Compound  Case  Functional  Remark  Result
gas-phase protonolysis V(N(CH3)2)4 + HCOOH → V(N(CH3)2)3(HCOO) + HN(CH3)2  -  PW6B95-D3(BJ)//ωB97X-D3(BJ)  the same calculation in ωB97M-V missed its lab check on activation energies  activation enthalpy at 298 K relative to the separated reactants on the doublet surface -32.0 kJ mol⁻¹
reaction Co(acac)2(g) + 4 SiH3Cl(g) → CoSi2(s) + 3/2 CH3CCC(CH3)O(g) + 2 SiCl2(g) + 5/2 CO(g) + 17/2 H2(g)  acac: acetylacetonate  ωB97M(2) with measured sublimation enthalpies and rev-vdW-DF2's formation energy of the solid  the same calculation in ωB97M-V missed its lab check  reaction enthalpy at 298 K 6.77 eV
hydroxylated monoclinic HfO2(001), with 7.6 bridging OH per nm²  F atom (in C4HF6; bonded to C; F-C 1.30 Å; one of 2 alike) of reacted hexafluorobutadiene (turned into C4HF6 (with H from the slab, on Hf and O)), coverage 0.95 per nm²  r2SCAN on r2SCAN+rVV10 geometries  other products may be lower  F Bader charge (ground state) -0.64 e; Bader charge on F in the core-hole state, including the charge of the hole 0.08 e; increase in the adsorbate's Bader electron population with the core hole (an overestimate of the charge transfer) 0.14
CH3NCH2 adsorbed on silicon-terminated RhSi(011) with the MnP structure (lattice axes b < a < c) and a precoverage of 12.6 Si per nm²  A = 1.58 nm²  rev-vdW-DF2  the surface itself rearranges; the search may have missed a lower arrangement of the layer  net QTAIM charge on the adsorbate -1.51 e; adsorption-induced work function change -0.29 eV; wavenumber of the stiffest harmonic adsorbate mode 3014 cm-1